Calculations on the reaction Mo(PhEt)(PhEt·H)* + H2 → MoH(PhEt)(PhEt·H)* + H* (with that H on an atom that held the fragment, and then MoC16H22 leaves to the gas) on amorphous SiO2 with 4.1 OH per nm², carrying the product of O-H* + Mo(PhEt)2 → O-Mo(PhEt)(PhEt·H)* (1.45 nm² cell) with HSE06-D3(BJ)//r2SCAN+rVV10 (remark: not checked against measurements; one patch of a glass that a learned potential made; the precursor's own reaction is doubtful; the slab has a lower form) yield a reaction energy (from the separated reactants to the adsorbed products) of -0.29 eV, a reaction energy (from the separated reactants to the separated products) of 1.21 eV and a desorption energy of the gaseous product of 1.50 eV.
With ωB97M-V//r2SCAN+rVV10, we obtain for the reaction OH* + BuSH → SBu* + H2O (BuSH = butanethiol) on (-111) facet of monoclinic HfO2 bearing 2.3 terminal and 2.3 bridging hydroxyl (OH) groups per square nanometer (1.31 nm² cell) (remark: not checked against measurements) a reaction energy (from the separated reactants to the adsorbed products) of -1.15 eV, a reaction energy (from the separated reactants to the separated products) of -0.10 eV and a desorption energy of the gaseous product of 1.05 eV.